Simulation summary

* AgSn₄ (101) in P4/nbm, 6.6 Å thick layer: SOGGA work function 4.11 eV
* SrMg₂Zn₂In₂ (112̄0) in R3̄m, 9.2 Å thick layer: DFT (r2SCAN) work function 3.79 eV
* TiRu₄Ge₃ (100) in I4/mmm, 10.6 Å thick layer: DFT (PBEsol) work function 4.78 eV
* Ta2NiGe in P21/m, (100) surface, 9.6 Å film: DFT (r2SCAN) work function 3.65 eV